{"compound": "Sr₃Zn₃BiAs₂H₃", "space_group": "R3", "system": "pressure: 7.5 GPa", "method": "DFT-PBEsol", "calculated band gap Eg [eV]": 0.90}
{"compound": "PdPt7Ge2", "space_group": "Cm", "method": "DFT-HSE06", "calculated band gap Eg [eV]": 0.00}
{"compound": "SrCu₂SiS₃Se", "space_group": "P1", "method": "DFT-r2SCAN", "calculated band gap Eg [eV]": 1.76}
{"compound": "NbMoRuC", "space_group": "P-6m2", "method": "r2SCAN+SOC", "calculated band gap Eg [eV]": 0.00}